Calculated properties

binary-encounter-Bethe (BEB) theory on G0W0 levels//ωB97X-D3(BJ) run on gaseous ZrF4(NH3), name: amminetetrafluorozirconium (remark: not checked against measurements) finished: peak total electron-impact ionisation cross-section = 11.6 Å², incident electron energy at maximum ionization cross section = 106 eV
binary-encounter-Bethe (BEB) theory on G0W0 levels//ωB97X-D3(BJ) run on gaseous TeCl(NEt2), name: chloro(diethylamido)tellurium (remark: this method missed its lab check) finished: peak total electron-impact ionisation cross-section = 23.2 Å²
binary-encounter-Bethe (BEB) theory on G0W0 levels//ωB97X-D3(BJ) run on gaseous Zn(SH), name: (sulfanyl)zinc (remark: this method missed its lab check) finished: peak total electron-impact ionisation cross-section = 7.95 Å²
binary-encounter-Bethe (BEB) theory on Hartree-Fock orbitals with an ωB97M-V threshold run on gaseous GeH3(NHMe), name: (methylamino)germane (remark: this method missed its lab check) finished: peak total electron-impact ionisation cross-section = 9.72 Å²
binary-encounter-Bethe (BEB) theory on Hartree-Fock orbitals with an ωB97M-V threshold run on gaseous Fe(cod), name: (1,5-cyclooctadiene)iron (remark: not checked against measurements; spin-contaminated) finished: peak total electron-impact ionisation cross-section = 23.6 Å², incident electron energy at maximum ionization cross section = 76 eV
binary-encounter-Bethe (BEB) theory on G0W0 levels//ωB97X-D3(BJ) run on gaseous SiH2(nBu), name: butyldihydridosilicon (remark: this method missed its lab check) finished: peak total electron-impact ionisation cross-section = 16.3 Å²
binary-encounter-Bethe (BEB) theory on G0W0 levels//ωB97X-D3(BJ) run on gaseous Pd(OAc)2, name: bis(acetato)palladium (remark: not checked against measurements) finished: peak total electron-impact ionisation cross-section = 21.6 Å², incident electron energy at maximum ionization cross section = 87 eV
binary-encounter-Bethe (BEB) theory on Hartree-Fock orbitals with an ωB97M-V threshold run on gaseous BMe2(OPh), name: dimethyl(phenoxy)borane (remark: this method missed its lab check) finished: peak total electron-impact ionisation cross-section = 20.8 Å²
binary-encounter-Bethe (BEB) theory on Hartree-Fock orbitals with an ωB97M-V threshold run on gaseous GaMe2(hmds), name: (bis(trimethylsilyl)amido)dimethylgallium (remark: this method missed its lab check) finished: peak total electron-impact ionisation cross-section = 33.9 Å²
binary-encounter-Bethe (BEB) theory on G0W0 levels//ωB97X-D3(BJ) run on gaseous SiMe2Et, name: ethyldimethylsilicon (remark: this method missed its lab check) finished: peak total electron-impact ionisation cross-section = 16.6 Å²
binary-encounter-Bethe (BEB) theory on G0W0 levels//ωB97X-D3(BJ) run on gaseous TaH2Cl2, name: dichlorodihydridotantalum (remark: not checked against measurements) finished: peak total electron-impact ionisation cross-section = 12.6 Å², incident electron energy at maximum ionization cross section = 66 eV
binary-encounter-Bethe (BEB) theory on G0W0 levels//ωB97X-D3(BJ) run on gaseous MgI2, name: magnesium diiodide (remark: this method missed its lab check) finished: peak total electron-impact ionisation cross-section = 14.1 Å²
binary-encounter-Bethe (BEB) theory on G0W0 levels//ωB97X-D3(BJ) run on gaseous AlCl(NCO), name: chloro(isocyanato)aluminium (remark: this method missed its lab check) finished: peak total electron-impact ionisation cross-section = 10.8 Å²
binary-encounter-Bethe (BEB) theory on Hartree-Fock orbitals with an ωB97M-V threshold run on gaseous ZrCl3(hfac), name: trichloro(hexafluoroacetylacetonato)zirconium (remark: not checked against measurements) finished: peak total electron-impact ionisation cross-section = 25.9 Å², incident electron energy at maximum ionization cross section = 96 eV
binary-encounter-Bethe (BEB) theory on Hartree-Fock orbitals with an ωB97M-V threshold run on gaseous FeH, name: iron monohydride (remark: not checked against measurements; Hartree-Fock's electronic state differs from DFT's, so it's rougher) finished: peak total electron-impact ionisation cross-section = 4.82 Å²
binary-encounter-Bethe (BEB) theory on Hartree-Fock orbitals with an ωB97M-V threshold run on gaseous AlH2(SiH3), name: dihydrido(silyl)aluminium (remark: this method missed its lab check) finished: peak total electron-impact ionisation cross-section = 8.79 Å²
binary-encounter-Bethe (BEB) theory on Hartree-Fock orbitals with an ωB97M-V threshold run on gaseous As(SiH3)2, name: bis(silyl)arsenic (remark: this method missed its lab check) finished: peak total electron-impact ionisation cross-section = 13.0 Å²
binary-encounter-Bethe (BEB) theory on G0W0 levels//ωB97X-D3(BJ) run on gaseous WO2H2, name: dihydridodioxotungsten (remark: not checked against measurements) finished: peak total electron-impact ionisation cross-section = 8.29 Å², incident electron energy at maximum ionization cross section = 86 eV
binary-encounter-Bethe (BEB) theory on G0W0 levels//ωB97X-D3(BJ) run on gaseous Si(OH)(OtBu)3, name: tris(tert-butoxy)(hydroxy)silane (remark: this method missed its lab check) finished: peak total electron-impact ionisation cross-section = 44.8 Å²
binary-encounter-Bethe (BEB) theory on G0W0 levels//ωB97X-D3(BJ) run on gaseous C4F10, name: decafluorobutane (remark: this method missed its lab check) finished: peak total electron-impact ionisation cross-section = 16.9 Å²